| Crystal | Case | Method | Remark | Potential energy with respect to the substrate at rest and the projectile at infinite separation [eV] |
|---|---|---|---|---|
| bare W(100) | one impact of a neutral 15 eV He atom, incident along the normal, on a line that passes 0.90 Å from W at the top and 1.31 Å from W 1.5 Å below the top, slab at 0 K, at the moment of the greatest force on the projectile | RPBE on r2SCAN geometries | not checked against measurements; one trajectory, not a mean | 9.29 |